Computed values

AM05 gives Na₂AgAl₃O₆ (C2/c) (remark: doubtful: it includes the strain energy of another functional's geometry) an energy relative to the C2/m ordering with 67% unlike pairs of -7.463 meV per atom.
r2SCAN+rVV10 predicts that Zr₂TiSnS₈ (C2/c) (remark: doubtful: it includes the strain energy of another functional's geometry) has an energy relative to the C2/m ordering with 67% unlike pairs of -3.274 meV per atom.